{"compound": "tantalum hemicarbide (Ta₂C)", "space_group": "P3̄m1", "system": "Clᵢ migration, at the rate-limiting saddle point for three-dimensional migration, Cl adjacent to 6 Ta and 1 C, host C shifted off the lattice sites, while at equilibrium Cl replaces one C and pushes it out", "method": "r²SCAN", "remark": "rough, from a coarse k-mesh", "trace of the relaxation volume tensor [Å^3]": 17.7}